DFT results

Q: What does LDA give for CdRuPAs (R3m, no. 160) (remark: doubtful: it includes the strain energy of another functional's geometry)?
A: The E<sub>f</sub> is 0.1 eV/atom.

Task: estimate the LDA result for CoPtPdAg (Pmmm, no. 47) (remark: doubtful: it includes the strain energy of another functional's geometry).
Answer: E<sub>f</sub> 0.2 eV/atom

Q: What does PBE give for MnFe3P2 (Pm)?
A: The E<sub>f</sub> is -0.5 eV/atom.

Q: What does optB86b-vdW give for NbW2MoSe8 (Pmm2) (remark: doubtful: it includes the strain energy of another functional's geometry)?
A: The E<sub>f</sub> is -0.7 eV/atom.

Task: estimate the PBEsol result for CuAlPt2F12 (P-1).
Answer: E<sub>f</sub> -1.9 eV/atom

Q: What does SevenNet-0+D3(BJ) (machine-learned potential) give for Li<sub>8</sub>PbO<sub>6</sub> (R-3, no. 148)?
A: The E<sub>f</sub> is -1.8 eV/atom.

In the lab, WTe2 (Pmn21) shows a formation enthalpy of -0.131 eV/atom (single crystal, 298.15 K, fluorine combustion calorimetry).
Q: What does rVV10 give for 2H-WTe<sub>2</sub>?
A: The E<sub>f</sub> is 0.0 eV/atom.

Q: What does PET-OMat-S (machine-learned potential) give for Pd<sub>3</sub>Ag<sub>3</sub>Sn<sub>2</sub> (Pm, no. 6)?
A: The E<sub>f</sub> is -0.1 eV/atom.

Q: What does PBE+D3(BJ) give for TaWS2Se2 (P3m1)?
A: The E<sub>f</sub> is -0.9 eV/atom.

Task: estimate the PBEsol result for AgScO<sub>2</sub> (P3m1, no. 156).
Answer: E<sub>f</sub> -1.9 eV/atom

Q: What does PBE give for VSnZrSe<sub>6</sub> (P3m1, no. 156) (remark: doubtful: it includes the strain energy of another functional's geometry)?
A: The E<sub>f</sub> is -0.7 eV/atom.

Q: What does PET-OMat-S (machine-learned potential) give for ZnTi<sub>2</sub>P<sub>2</sub>Cl<sub>2</sub> (Cm, no. 8)?
A: The E<sub>f</sub> is -0.9 eV/atom.

Task: estimate the LDA result for PdNiSi2 (P4mm).
Answer: E<sub>f</sub> -0.5 eV/atom

Q: What does PW91 give for Cd3SSeTe (P3m1)?
A: The E<sub>f</sub> is -0.5 eV/atom.

Q: What does LDA give for TaPtS<sub>4</sub> (P2/m, no. 10)?
A: The E<sub>f</sub> is -0.8 eV/atom.

Q: What does WC give for PdNiB (Pmn2<sub>1</sub>, no. 31)?
A: The E<sub>f</sub> is -0.2 eV/atom.

Q: What does LDA give for Pt<sub>2</sub>Ni<sub>2</sub>GeSi<sub>3</sub> (Pm, no. 6) (remark: doubtful: it includes the strain energy of another functional's geometry)?
A: The E<sub>f</sub> is -0.6 eV/atom.

Q: What does PBEsol give for Cd<sub>2</sub>Hg<sub>5</sub>S<sub>7</sub> (R3m, no. 160)?
A: The E<sub>f</sub> is -0.3 eV/atom.

Task: estimate the MS2 result for Sn<sub>2</sub>GeC (Cm, no. 8) (remark: doubtful: it includes the strain energy of another functional's geometry).
Answer: E<sub>f</sub> 0.8 eV/atom

Q: What does PBEsol give for CrFeCo<sub>4</sub>Ge<sub>2</sub> (R-3m, no. 166)?
A: The E<sub>f</sub> is -0.2 eV/atom.

Task: estimate the LDA result for PtAg3Sn4 (P2/m).
Answer: E<sub>f</sub> -0.1 eV/atom

Task: estimate the PBEsol result for Pb<sub>2</sub>Sn<sub>2</sub>S<sub>3</sub>Te (Pmmm, no. 47) (remark: doubtful: it includes the strain energy of another functional's geometry).
Answer: E<sub>f</sub> -0.4 eV/atom

Q: What does r²SCAN give for IrNiSi<sub>2</sub> (Pmc2<sub>1</sub>, no. 26) (remark: doubtful: it includes the strain energy of another functional's geometry)?
A: The E<sub>f</sub> is -0.6 eV/atom.

Q: What does vdW-DF-cx give for Sn<sub>3</sub>CGe<sub>2</sub> (Cm, no. 8)?
A: The E<sub>f</sub> is 0.5 eV/atom.

Q: What does PBEsol+D3(BJ) give for ZnSiN2 (R3m) (remark: doubtful: it includes the strain energy of another functional's geometry)?
A: The E<sub>f</sub> is -0.9 eV/atom.

Q: What does MACE-MPA-0 (machine-learned potential) give for InB<sub>3</sub>O<sub>6</sub> (C2, no. 5)?
A: The E<sub>f</sub> is -2.4 eV/atom.

Task: estimate the PBE result for Mo2Ni6Ge3 (Pmmn).
Answer: E<sub>f</sub> -0.1 eV/atom

Q: What does PBE+U give for Sr<sub>3</sub>FeIr<sub>2</sub>O<sub>9</sub> (Cmcm, no. 63)?
A: The E<sub>f</sub> is -2.1 eV/atom.

Task: estimate the PBEsol result for TaP (I4<sub>1</sub>md, no. 109).
Answer: E<sub>f</sub> -1.0 eV/atom

Task: estimate the PET-OMAD-S (machine-learned potential) result for TiTaSi<sub>2</sub> (P-6m2, no. 187).
Answer: E<sub>f</sub> -0.5 eV/atom

Task: estimate the PBEsol result for FePtNi2 (Pmma).
Answer: E<sub>f</sub> -0.1 eV/atom

Q: What does PET-OMat-S (machine-learned potential) give for In<sub>4</sub>Ga<sub>4</sub>SSe<sub>7</sub> (P3m1, no. 156) (remark: doubtful: it includes the strain energy of another functional's geometry)?
A: The E<sub>f</sub> is -0.5 eV/atom.